DFT results

When ordered Ag2Te0.5Se2.5 (I4/m) is calculated with r2SCAN, the density of states N(E) averaged over approximately EF ± 0.4 eV is 0.465 states/eV per atom.
When VRu4Ge3 (I4/mmm) is calculated with PBEsol, the density of states N(E) averaged over approximately EF ± 0.4 eV is 0.553 states/eV per atom, the electron spin polarization in an energy window around EF is 49.19 % and the highest spin magnetic moment among all atomic sites is 0.760 Bohr magnetons.
We ran r2SCAN on a neutral vacant Pd site (site 3 of 3) in ordered LaPd2Ga1.5Al0.5 (P-4m2) (calculated in a cell of 30 atoms) and found that its density of states N(E) averaged over approximately EF ± 0.4 eV is 0.657 states/eV per atom.
When the neutral Al self-interstitial in LaIr2Al3 (P6/mmm) (calculated in a cell of 36 atoms) is calculated with HSE06, the density of states N(E) averaged over approximately EF ± 0.4 eV is 0.362 states/eV per atom.
When a neutral vacant C site (site 2 of 2) in HfWC (P31m) (calculated in a cell of 27 atoms) is calculated with PBEsol, the density of states N(E) averaged over approximately EF ± 0.4 eV is 0.551 states/eV per atom.
We ran SCAN+rVV10 on a Mo atom occupying a Fe lattice site in ScMnFe4 (F-43m) (doped with 25% molybdenum) (remark: doubtful) and found that its density of states N(E) averaged over approximately EF ± 0.4 eV is 0.664 states/eV per atom, its electron spin polarization in an energy window around EF is -14.87 %, its net μ_spin per cell is 7.816 Bohr magnetons and its highest spin magnetic moment among all atomic sites is 3.675 Bohr magnetons.
When GdLa3O (Cmmm) is calculated with PBEsol, the density of states N(E) averaged over approximately EF ± 0.4 eV is 1.227 states/eV per atom and the highest spin magnetic moment among all atomic sites is 7.381 Bohr magnetons.
When a neutral Sn vacancy in Pd4Cu3Sn2 (C2/m) (36-atom cell) is calculated with BEEF-vdW, the density of states N(E) averaged over approximately EF ± 0.4 eV is 0.337 states/eV per atom.
We ran PBEsol on a Ta atom occupying a W lattice site (10-fold site) in WAl4 (Cm) (sublattice concentration 1/6) and found that its density of states N(E) averaged over approximately EF ± 0.4 eV is 0.336 states/eV per atom.
We ran BEEF-vdW on VMo6 (C2/m) and found that its density of states N(E) averaged over approximately EF ± 0.4 eV is 0.616 states/eV per atom.
When a neutral B interstitial defect in Ta2NbN3 (P6_3/mmc) (calculated in a cell of 48 atoms) is calculated with SCAN, the density of states N(E) averaged over approximately EF ± 0.4 eV is 0.288 states/eV per atom.
We ran PBEsol on Nb5W4Al (P4/mmm) and found that its density of states N(E) averaged over approximately EF ± 0.4 eV is 0.634 states/eV per atom.
When a Ru atom occupying an Ir lattice site in CaZrIr4Si4 (P4/mmm) (sublattice concentration 1/12) is calculated with rev-vdW-DF2, the density of states N(E) averaged over approximately EF ± 0.4 eV is 0.326 states/eV per atom.
We ran rVV10 on CrSb3S8 (R-3m) and found that its density of states N(E) averaged over approximately EF ± 0.4 eV is 0.320 states/eV per atom, its electron spin polarization in an energy window around EF is -9.26 % and its highest spin magnetic moment among all atomic sites is 2.143 Bohr magnetons.
When an Ag atom occupying a Rh lattice site (next to 10 Ir and 2 Rh) in Ir5Rh3 (Cmmm) (sublattice concentration 1/12) is calculated with PBEsol, the density of states N(E) averaged over approximately EF ± 0.4 eV is 1.096 states/eV per atom.
We ran mBEEF on BaSbAs2 (C2/m) and found that its density of states N(E) averaged over approximately EF ± 0.4 eV is 0.066 states/eV per atom.